Simulation summary

MgY6Ru5 [Immm] | HSE06 (remark: doubtful: it includes the strain energy of another functional's geometry) | formation enthalpy: -0.4 eV per atom
LiTlSe₂ (lithium thallium selenide) [I4̄2d], (110) surface plane, 6.3 Å thick film | sX-LDA | calculated Eg (direct): 1.777 eV